Calculated properties

crystal, symmetry, system, functional, remark, result
"initially bare TiN(100), after adding 8.4 Cl per nm²", -, "one impact of a neutral 50 eV Ar atom, along the surface normal, aimed 0.1 Å off the outermost atom (Cl), line of flight 0.10 Å from Cl located 2.2 Å above the top and 0.10 Å from Ti at the top, substrate at 0 K, depths positive below the host's highest atom, negative above", r²SCAN molecular dynamics, "one trajectory, not a mean", projectile kinetic energy at 0.8 fs 50.02 eV; projectile kinetic energy at 5 fs 49.92 eV; projectile kinetic energy at 9.2 fs 48.82 eV; projectile kinetic energy at 13.5 fs 41.74 eV; projectile kinetic energy at 18.7 fs 14.98 eV; projectile kinetic energy at 20 fs 8.27 eV
a-InGaO (In:Ga = 1:1), -, "O atom (neighbours Ga at 1.90 Å (which has 4 O), Ga at 1.93 Å (4 O), Ga at 1.98 Å (5 O); 2.38 Å from the defect) at an O vacancy (charge 0; the missing O was bonded to 3 Ga; nearest metals Ga at 1.5 Å, Ga at 1.6 Å, Ga at 2.4 Å, In at 3.4 Å and Ga at 3.4 Å)", LAK with a full core hole on r²SCAN geometries, such values missed their lab check; a learned potential made the glass, "shift in the O K-edge absorption threshold with respect to the same atom without the defect -0.33 eV; O K-edge XANES centroid shift (same atom, with defect minus without) -0.23 eV"
"AlN(10-10), with one OH on each top Al and one H on each top N", -, "C atom (bonded to 3 H and Al; one of 3 alike) of intact adsorbed AlMe3, coverage 1.08 per nm²", HSE06 ΔSCF on r²SCAN+rVV10 geometries, "not checked against measurements; the surface is metastable, as it has a lower form", shift in C 1s binding energy from that of C bonded to 3 H and Al in gaseous trimethylaluminum (TMA) -1.97 eV
bare Ni(111), -, "ordered monolayer of the alkyne C14H26 (R-C≡CH → RCC* + ½ H2, R = dodecyl), 3.85 molecules per nm², 1 per cell", rev-vdW-DF2, not checked against measurements, monolayer formation energy per molecule from the uncoated substrate and the vapor (negative values favorable) -2.82 eV; grafting energy per unit area from the vapour onto the ungrafted surface (negative = favourable) -10.9 eV/nm²; WF of the uncoated surface 5.37 eV
unmodified GaN (101̄0) surface, -, "ordered monolayer of the carboxylic acid C13H23F3O2 (R-COOH → RCOO* + H*, R = 12,12,12-trifluorododecyl, H* on a surface anion), molecular coverage 2.43 nm⁻², 2 per periodic cell", r²SCAN+rVV10 on rev-vdW-DF2 geometries, not checked against measurements, monolayer formation energy per molecule from the uncoated substrate and the vapor (negative values favorable) -4.64 eV
gaseous NiF(acac), -, name: (acetylacetonato)fluoronickel, G0W0@ωB97X-D3(BJ)//ωB97X-D3(BJ), not checked against measurements, "ionisation energy of occupied level 25, counted from the highest, degenerate levels grouped 14.8 eV; ionisation energy of occupied level 26, counted from the highest, degenerate levels grouped 15.2 eV; ionisation energy of occupied level 27, counted from the highest, degenerate levels grouped 15.3 eV; ionisation energy of occupied level 28, counted from the highest, degenerate levels grouped 15.5 eV; ionisation energy of occupied level 29, counted from the highest, degenerate levels grouped 15.5 eV; ionisation energy of occupied level 30, counted from the highest, degenerate levels grouped 15.8 eV"
H-decorated V_N near the interface between Si₃N₄ and the polar GaN surfaces, -, "amorphous Si₃N₄ on GaN(0001) (Ga face), interface no. 1, 1.5 Å from the interface into the Si₃N₄", DFT-HSE06, one site in one model; the defect moves or rebonds away from this site; the passivant doesn't stay bonded at the defect; not checked against measurements, "binding energy of H relative to an interstitial H 1.8 Å into the amorphous Si₃N₄, E_F at the valence-band maximum of GaN (positive = bound) -1.32 eV; H binding energy (positive if bound) relative to interstitial H 1.8 Å into amorphous Si₃N₄, Fermi level at mid-gap of GaN -1.27 eV; binding energy of H relative to an interstitial H 1.8 Å into the amorphous Si₃N₄, E_F at the conduction-band minimum of GaN (positive = bound) 0.13 eV"
ordered Hf₀.₅Zr₀.₅O₂, #7, "Ta–N complex (Ta_Hf–N_O), polar orthorhombic phase, Hf and Zr in alternate (001) planes, charge -1, spin 1/2, on the O site with 2 Hf and 2 Zr at a mean 2.19 Å, about C1 symmetry, nucleus: O with 1 Ta at 2.07 Å, 1 Zr at 2.13 Å and 1 Hf at 2.15 Å, 2.07 Å from the atom with the most spin", DD-PBE0 on HSE06 geometries, -, isotropic part of the ¹⁷O hyperfine tensor 4.03 MHz; anisotropic ¹⁷O hyperfine coupling constant b (A∥ = a + 2b) -2.70 MHz; ¹⁷O nuclear quadrupole coupling e²Qq/h 2.35 MHz; Voronoi spin population of the atom 0.033 electrons
interstitial O at the metastable form of the Σ5 (310)[001] symmetric tilt grain boundary in θ-CuAl2, -, one solute atom per 0.91 nm², DFT-r2SCAN, not checked against measurements; a lower structure may exist; the fracture surfaces are metastable, "solute-induced change in the work of separation per solute atom in the Rice-Wang model, lowest-energy site on either fracture surface (negative = embrittling) -0.15 eV; ΔW_sep per unit area with the solute on its preferred fracture surface, at the most stable site -0.03 J/m2; ΔE_seg,surf vs interstitial site in bulk CuAl₂, most stable site on either fracture surface, negative if bound -0.50 eV"
a-In–Ga–Zn–O with cation ratio In:Ga:Zn = 1:3:6, -, "H atom (neighbours Zn at 1.71 Å (which has 3 O), Zn at 1.76 Å (4 O), Zn at 1.93 Å (4 O); nearest O at 2.40 and 2.54 Å) at interstitial H (charge -1; as H on metal; nearest metals Zn at 1.7 Å, Zn at 1.8 Å, Zn at 1.9 Å, Zn at 2.4 Å and Ga at 3.1 Å)", LAK on r²SCAN geometries, "such values missed their lab check, which had only other elements; a learned potential made the glass; usually not the lowest form at this charge; includes a lasting rearrangement of the glass", ²H quadrupole coupling constant C_Q 0.037 MHz; quadrupole asymmetry parameter η 0.85
H-terminated Si(111) (apart from the reaction site), -, "band of the Si-Si stretch of SiH2 bonded to two Si (mixed with the Si-Si stretch of SiH3 bonded to Si; one mode per cell) at the reacting site after the step Si2H6(g) → Si2H5* + H* (at two neighbouring top atoms (bare Si and bare Si)), simulation cell of 1.2 nm²", r²SCAN+rVV10, the product may have lower forms, ω_harm 474 cm⁻¹; harmonic wavenumber ν̃ of the deuterated analogue (D instead of H) 445 cm⁻¹
gaseous CoH(iPr-amd), -, "name: (N,N'-diisopropylacetamidinato)hydridocobalt", PBE0-D3(BJ)//ωB97X-D3(BJ), not checked against measurements; a ground state's spin is unsure, adiabatic ionization energy 7.13 eV
OH-terminated α-cristobalite SiO₂(101) with 4.9 single Si-OH groups per nm², -, "band of the torsion of OH bonded to Si (mixed with the torsion of OH bonded to Ge; one mode per cell) at the reacting site before the step Ge-O-H* + Hf(NMe2)4 → Ge-O-Hf(NMe2)3* + HNMe2 (earlier: GeCl4 binds at O-H and loses Cl as HCl, then H2O replaces the grafted group's Cl with OH, releasing HCl (three times)), simulation cell of 1.6 nm²", rev-vdW-DF2, "not checked against measurements; less sure, as it couples to atoms that were held", "infrared intensity I_⊥ (per cell, field perpendicular to the surface plane) 1.4 km/mol"
a-InZnO (In:Zn = 1:5), -, "O atom (of a hydroxyl; neighbours Zn at 1.99 Å (which has 4 O), Zn at 2.04 Å (4 O), Zn at 2.16 Å (5 O); H at 1.024 Å; 1.02 Å from the defect) at interstitial H (charge +1; as a hydroxyl; nearest metals Zn at 2.2 Å, Zn at 2.4 Å, Zn at 2.5 Å, Zn at 2.6 Å and Zn at 3.0 Å)", DFT-r2SCAN, "such values missed their lab check; a learned potential made the glass; includes a lasting rearrangement of the glass; the sign means little, as η is near 1", ¹⁷O C_Q 2.77 MHz; quadrupole asymmetry parameter η 0.91
ordered Mg₀.₅Zn₀.₅O, #26, "Zr-for-Zn substitution, chemically ordered alloy, elemental reservoirs (Δμ_i = 0 for all species)", rev-vdW-DF2 with HSE06 band edges, an unsure finite-size correction; not checked against measurements, formation energy with the Fermi level at midgap -4.72 eV; ground-state defect charge for E_F − E_V = E_g/2 2 e
reactant complex for gas-phase oxidative addition of HF to RhCl(CO) to give RhHClF(CO), -, triplet electronic state, ωB97M-V//ωB97X-D3(BJ), not checked against measurements, "H_rel (298 K, separated reactants as zero) -47.1 kJ/mol"
gaseous SiH2(NHtBu)2, -, name: bis(tert-butylamino)silane (BTBAS), binary-encounter-Bethe (BEB) theory on G0W0 levels//ωB97X-D3(BJ), this method missed its lab check, total electron-impact ionization cross section at the peak 32.7 Å²
gaseous AlMe2(NEtMe), -, name: (ethylmethylamido)dimethylaluminium, G0W0@ωB97X-D3(BJ)//ωB97X-D3(BJ), not checked against measurements, "ionisation energy of occupied level 2, counted from the highest, degenerate levels grouped 10.1 eV; ionisation energy of occupied level 3, counted from the highest, degenerate levels grouped 10.9 eV; ionisation energy of occupied level 4, counted from the highest, degenerate levels grouped 12.2 eV; ionisation energy of occupied level 5, counted from the highest, degenerate levels grouped 12.7 eV; ionisation energy of occupied level 6, counted from the highest, degenerate levels grouped 13.0 eV; ionisation energy of occupied level 7, counted from the highest, degenerate levels grouped 13.5 eV"
acetylacetone (enol) adsorbed on bare Au(111), -, "undissociated, 0.86 molecules/nm²", vdW-DF2, the same calculation in r2SCAN+rVV10 missed its lab check; the real surface's reconstruction is left out, "adsorption energy, negative when adsorption is favourable -0.58 eV"
Ta₂C, #164, "vacancy-mediated migration of Sc, Ta-site substitutional–vacancy pair, vacancy also on the Ta site", PBEsol on r²SCAN geometries, not checked against measurements, "vacancy–solute binding energy, positive for attraction 0.58 eV"
HfO2, Pca21, "N on O's site next to Sr on Hf's site, charge 0, spin 1/2, on the O site with 3 Hf at a mean 2.10 Å, about C1 symmetry, nucleus: Hf with 7 O at 1.99 to 2.66 Å and 1 N at 2.17 Å, 2.17 Å from the atom with the most spin", PBEsol on HSE06 geometries, the electron may be partly the host's own; the isotropic part lacks core polarization, A_iso(¹⁷⁷Hf) -14.0 MHz; dipolar ¹⁷⁷Hf hyperfine coupling constant T (A∥ = a_iso + 2T) 0.95 MHz
gas-phase dissociative ionization e⁻ + PtMe2(PMe3) → PtMe2⁺ + PMe3 + 2 e⁻, -, -, B2GP-PLYP-D3(BJ)//ωB97X-D3(BJ), not checked against measurements, thermodynamic energy threshold E_thr at 0 K 10.31 eV
MgO, -, "C interstitial defect, defects of charge +4, ignoring scattering from mobile carriers", HSE06 (partly with r²SCAN force constants) + T-matrix and Boltzmann transport, the same calculation in r2SCAN missed its lab check on dopants that give free carriers; the defect's scattering is probably a little low, n_defect for a 10% reduction in κ_L at room temperature 1.3e+19 cm^-3; n_defect for a 50% reduction in κ_L at room temperature 1.8e+20 cm^-3
the aqueous oxidation of the Ge-Si bond of GeH3-SiH3 (a cluster model of SiGe) by H2O2 with NH3, -, "3 further explicit waters, etchant at 1 mol/L, its parts already together, multistep oxidation", r²SCAN-D4/SMD//B3LYP-D4, this method missed its lab check; the change with temperature is unreliable; ωB97M-V's barriers for Ge and SiGe are far above those from measured etch rates, log10 of the per-bond transition state theory rate in s⁻¹ at 80 °C with 1 M preformed etchant complex 3.4